DFT results

RPBE run on isolated Ti adatom at a close-packed step edge of Ni(100) finished: energy at the step's foot relative to the terrace = -0.469 eV
r²SCAN run on Ge (germanium) (Fd-3m), substitutional Fe on the Ge site at the 30° Shockley partial dislocation, Burgers vector 1/6⟨112⟩, line along ⟨110⟩, glide plane (111), core structure: glide set, with its core atoms paired along the line, one defect per 16.1 Å of line finished: distance from Fe to its nearest atom (in the bulk, charge -1) = 2.41 Å, Löwdin charge of Fe (in the bulk, charge -1) = 1.01 e, Hirshfeld moment of Fe (in the bulk, charge -1) = 3.52 μB
r2SCAN + transition-state theory with a kT/h prefactor run on N3≡Ga• dangling bond near the SiO2/Al0.25Ga0.75N polar-face interfaces, 0.6 Å into the Al0.25Ga0.75N from interface 1, the metal face, (0001), of Al0.25Ga0.75N against SiO2, total charge 0, reaction: among the atoms of Ga-H + NH3, a step that breaks Ga-H, Ga-O and N-H and forms Al-N, Al-H, Ga-O and H-H (remark: one path at one site in one model; a more direct path may be much lower; the H2 is bound to the site; not checked against measurements) finished: log10 of the zero-point-corrected forward rate per second (at 125 °C) = -9.8, log10 of the zero-point-corrected forward rate per second (at 400 °C) = -0.3, log10 of the zero-point-corrected reverse rate per second (at 125 °C) = 3.3, log10 of the zero-point-corrected reverse rate per second (at 400 °C) = 7.5
r2SCAN+rVV10 run on amorphous SiO2 with a surface OH density of 4.1 nm⁻², reaction O-H* + O-Nb(NtBu)(NEt2)2* → (O)2Nb(NtBu)(NEt2)* + HNEt2 (later ligand exchange; following O-H* + Nb(NtBu)(NEt2)3 → O-Nb(NtBu)(NEt2)2* + HNEt2; the grafted Nb is bonded to one O of the surface), 1.45 nm² cell (remark: not checked against measurements; may be largely strain; one patch of a glass that a learned potential made) finished: reaction energy (to the separated products) = 0.22 eV, reaction energy (to the adsorbed products, before desorption) = -0.37 eV, desorption energy of the gaseous product = 0.59 eV
rev-vdW-DF2 run on WCl6* + AlH3* → WCl5* + AlH3Cl* on W(110) (remark: this method missed its lab check; close to its periodic image, so may depend on the cell's size; the path may rise further; only an estimate, as no saddle converged; further bonds break past the saddle) finished: activation barrier from the separately adsorbed reactants = 0.45 eV
HSE run on ZnO (zinc monoxide), complex of a vacancy on the oxygen sublattice and a substitutional indium impurity at the zinc site, net spin 0 μB at charge +3 and 1 μB at charge +2, in a metastable form at charge +2 (remark: one charge is never the lowest (negative U); the pair isn't bound at some charges; one vibration describes it poorly; from an extrapolated curve; such barriers missed their lab check, and real ones can be far lower) finished: classical capture barrier from the configuration-coordinate curves (electron capture at charge +3) = 0.07 eV, Marcus capture barrier (electron capture at charge +3) = 0.01 eV, Marcus capture barrier (hole capture at charge +2) = 0.03 eV
HSE run on near-interfacial B atom occupying one C site in a stack of SiO2 on the polar planes of 4H-SiC, 1.3 Å into the 4H-SiC from interface 1, the Si face, (0001), of 4H-SiC against SiO2 (remark: one site in one model; one charge is only metastable; includes a wider rearrangement of the stack; this method missed its lab check) finished: transition level above valence band of 4H-SiC (+1/0) = -0.84 eV
ωB97M-V//r2SCAN+rVV10 run on hydroxylated hexagonal La2O3(0001) at a coverage of 10.0 OH per nm², reaction OH* + NH3 → NH2* + H2O (surface group's replacement), 1.20 nm² cell (remark: not checked against measurements; the product isn't quite the equation's) finished: reaction energy (from the separated reactants to the separated products) = 1.73 eV, reaction energy (from the separated reactants to the adsorbed products, before desorption) = 0.92 eV, desorption energy of the gaseous product = 0.82 eV
HSE06 ΔSCF on r2SCAN+rVV10 geometries run on pristine AlN(10-10), C atom (bonded to 3 H and C; C-C 1.53 Å; one of 3 alike) of intact adsorbed SiH3(NiPr2), coverage 1.08 per nm² (remark: its lab check passed, but had no case like this; at best metastable, as a reacted form is lower) finished: core-level C 1s binding energy (from the vacuum level of the adsorbate-free surface, calibrated to one measured line) = 290.69 eV
rev-vdW-DF2 run on otherwise H-covered Si(110), band of the antisymmetric Si-H stretch of SiH3 bonded to Si (one mode per cell) at the reacting site after the step Si2H6(g) → SiH3* + SiH3* (at two bonded surface atoms (bare Si and bare Ge)), 1.3 nm² cell (remark: not checked against measurements; the product may have lower forms) finished: infrared intensity (per cell, field normal to the surface) = 1.5 km/mol
PBEsol ΔSCF on r2SCAN+rVV10 geometries run on amorphous HfO2 surface at a coverage of 6.7 F atoms per nm², C atom (bonded to H, 2 C and Ru; one of 7 alike) of intact adsorbed Ru(EtCp)2, coverage 0.84 per nm² (remark: its lab check passed, but had no case like this; one small patch, and a learned potential made the glass; the surface is metastable, as it has a lower form) finished: core-level C 1s binding energy (from the vacuum level of the adsorbate-free surface, calibrated to one measured line) = 290.13 eV
optB88-vdW on rev-vdW-DF2 geometries run on clean rutile TiO2(110), ordered monolayer of the thiol C11H24OS (R-SH → RS* + H*, R = 11-hydroxyundecyl, H* on a surface anion) (remark: this kind of calculation missed its lab check; sensitive to the slab's thickness; at one density or more, not every molecule is bonded to the surface; at one density or more, protons moved, so the layer isn't quite the equation's product) finished: packing density with the lowest energy per molecule (out of 2.61, 3.49 and 5.23) = 3.49 molecules/nm²